[PET-OMat-S (machine-learned potential)] Nb-In compound Nb5In in P4/mmm, no. 123: lowest optical phonon at the zone centre (negative if imaginary) = 63.96 cm⁻¹
[DFT-PBEsol] YSeF in P-6m2, no. 187: lowest optical phonon at the zone centre (negative if imaginary) = 150.0 cm⁻¹, mean lattice thermal conductivity at 300 K = 8.317 W/(m K), lattice thermal conductivity across the c axis at 300 K = 8.394 W/(m K), lattice thermal conductivity along the c axis at 300 K = 8.163 W/(m K), mean lattice thermal conductivity at 300 K with a single isotope of each element = 8.579 W/(m K), mean electronic relative permittivity = 6.829
[PET-OMat-S+D3(BJ) (machine-learned potential)] LuTi2TaO8 (lutetium titanium tantalum oxide) in I-4m2, no. 119: lowest optical phonon at the zone centre (negative if imaginary) = 103.2 cm⁻¹, mean lattice thermal conductivity at 300 K = 2.794 W/(m K), lattice thermal conductivity across the c axis at 300 K = 2.508 W/(m K), lattice thermal conductivity along the c axis at 300 K = 3.368 W/(m K), mean lattice thermal conductivity at 300 K with a single isotope of each element = 2.796 W/(m K)
[MACE-MPA-0 (machine-learned potential)] PbCd3S4 (lead cadmium sulfide) in Cm, no. 8, +3% (100) biaxial strain: lowest optical phonon at the zone centre (negative if imaginary) = 22.17 cm⁻¹
[DFT (LDA)] LiAlS2 (lithium aluminum sulfide) in P-4m2, no. 115: lowest optical phonon at the zone centre (negative if imaginary) = 132.3 cm⁻¹
[r2SCAN+D3(BJ)] TiTe2 in P63mc, +1.5% biaxial strain in the (0001) plane: lowest optical phonon at the zone centre (negative if imaginary) = 21.00 cm⁻¹
[DFT-r2SCAN] In6PSb5 in C222, no. 21, strained +4.5% in shear between [100] and [010]: lowest optical phonon at the zone centre (negative if imaginary) = 40.20 cm⁻¹
[DFT-PBEsol] Sc6O in P-31m: lowest optical phonon at the zone centre (negative if imaginary) = 152.9 cm⁻¹
[DFT-PBEsol] RbAuS2 in Pmmm: lowest optical phonon at the zone centre (negative if imaginary) = 61.50 cm⁻¹
[DFT-r2SCAN] ordered AlP0.5Sb0.5 in R3m, no. 160, pressure: 4 GPa: lowest optical phonon at the zone centre (negative if imaginary) = 72.96 cm⁻¹, lattice thermal conductivity across the c axis at 300 K = 46.01 W/(m K)
[DFT-HSE06] MgZn2In2Se6 (magnesium zinc indium selenide) in P1, no. 1, -1% (100) biaxial strain: lowest optical phonon at the zone centre (negative if imaginary) = 46.71 cm⁻¹
[DFT-r2SCAN] A15 V3Sn, -0.5% (001) biaxial strain: lowest optical phonon at the zone centre (negative if imaginary) = 94.05 cm⁻¹
[SevenNet-0 (machine-learned potential)] TiNbGe (titanium niobium germanide) in Pmm2, no. 25: lowest optical phonon at the zone centre (negative if imaginary) = 107.5 cm⁻¹
[MACE-MPA-0+D3(BJ) (machine-learned potential)] Mg2Ga2O5 (magnesium gallium oxide) in R3m, no. 160: lowest optical phonon at the zone centre (negative if imaginary) = 68.66 cm⁻¹
[DFT-r2SCAN] AlSiCN in P3m1, +1.2% biaxial strain in the (0001) plane: lowest optical phonon at the zone centre (negative if imaginary) = 259.3 cm⁻¹, mean electronic relative permittivity = 5.391, long-wavelength refractive index (mean over directions) = 2.322, birefringence (extraordinary less ordinary index) = -0.018
[HSE06+D3] BClBrI in P21/m, at 1 GPa: lowest optical phonon at the zone centre (negative if imaginary) = 23.19 cm⁻¹
[DFT-r2SCAN] Ga2AlAs3 (gallium aluminum arsenide) in I-4m2, no. 119, -1% (001) biaxial strain: lowest optical phonon at the zone centre (negative if imaginary) = 75.39 cm⁻¹, mean lattice thermal conductivity at 300 K = 37.92 W/(m K), lattice thermal conductivity across the c axis at 300 K = 40.87 W/(m K), mean lattice thermal conductivity at 300 K with a single isotope of each element = 38.58 W/(m K)
[WC] Na4ZnAs2 (sodium zinc arsenide) in R-3m, no. 166: lowest optical phonon at the zone centre (negative if imaginary) = 26.12 cm⁻¹
[EAM (force field)] Pt-Cu-Al compound Pt3CuAl2 in P3m1, no. 156, +2.4% (0001) biaxial strain (remark: doubtful: it relaxed to a cell whose proportions differ from the given one's by over 8%): lowest optical phonon at the zone centre (negative if imaginary) = 36.89 cm⁻¹
[DFT-PBEsol] ordered In0.25Ga0.75As in Pmm2, no. 25: lowest optical phonon at the zone centre (negative if imaginary) = 53.10 cm⁻¹, mean lattice thermal conductivity at 300 K = 18.43 W/(m K), mean lattice thermal conductivity at 300 K with a single isotope of each element = 18.56 W/(m K)
[HSE06+D3(BJ)] HfSnPtSe6 (hafnium tin platinum selenide) in R3, no. 146, +1.2% (0001) biaxial strain: lowest optical phonon at the zone centre (negative if imaginary) = 32.61 cm⁻¹
[DFT-PBEsol] CuPdAs (copper palladium arsenide) in F-43m, no. 216: lowest optical phonon at the zone centre (negative if imaginary) = 134.4 cm⁻¹
[PET-MAD-S 1.6 (machine-learned potential)] K2SnWO6 (potassium tin tungsten oxide) in Fm-3m, no. 225: lowest optical phonon at the zone centre (negative if imaginary) = 155.6 cm⁻¹, mean lattice thermal conductivity at 300 K = 15.57 W/(m K), mean lattice thermal conductivity at 300 K with a single isotope of each element = 15.91 W/(m K)
[DFT-HSE06] La4Al2O (lanthanum aluminum oxide) in I4/mmm, no. 139: lowest optical phonon at the zone centre (negative if imaginary) = 44.71 cm⁻¹